Simulation summary

La2 S1 Se1 [R-3m]
functional: r²SCAN+rVV10
average volume per atom: 26.7 Å³ per atom